Simulation summary

compound	space group	case	functional	κ_ph [W m⁻¹ K⁻¹]	lattice thermal conductivity κ_l in the absence of isotopic disorder [W m⁻¹ K⁻¹]	lattice contribution to the thermal conductivity with 100 nm grains [W m⁻¹ K⁻¹]	lattice contribution to the thermal diffusivity [mm²/s]	ρc_v [MJ/(m³ K)]	anharmonic phonon line width in % of frequency (heat-capacity-weighted average)
HfZr3O8	P1	at 600 K	DFT (r2SCAN)	4.3	4.3	3.5	1.3	3.38	4.1
BrInTe	P21/c	300 K	r²SCAN+rVV10	0.71	0.71	0.58	0.61	1.16	2.8